Compound	Space group	Case	Theory	Result
Ba2Pd6AuSi	No. 12	197Au Mössbauer spectrum	r2SCAN meta-GGA	quadrupolar splitting for Au -3.99 mm/s; EFG tensor eigenvalue Vzz for Au -37.3 ×10²¹ V/m²; EFG asymmetry (Au) 0.25
W3MnIr4	I4/mmm	193Ir Mössbauer spectrum	r2SCAN meta-GGA	quadrupolar splitting for Ir 0.25 mm/s; EFG tensor eigenvalue Vzz for Ir 1.43 ×10²¹ V/m²; EFG asymmetry (Ir) 0.85
Zr3RhIr2	No. 71	193Ir Mössbauer spectrum	r2SCAN meta-GGA	quadrupolar splitting for Ir 3.41 mm/s; EFG tensor eigenvalue Vzz for Ir 22.1 ×10²¹ V/m²; EFG asymmetry (Ir) 0.04
Na4Pd3IrO8	No. 12	193Ir Mössbauer spectrum	r2SCAN meta-GGA	quadrupolar splitting for Ir -5.23 mm/s; EFG tensor eigenvalue Vzz for Ir -33.3 ×10²¹ V/m²; EFG asymmetry (Ir) 0.33